Computed values

cubic Laves phase LaAl2 / PBE / volume: 22.8 A^3/atom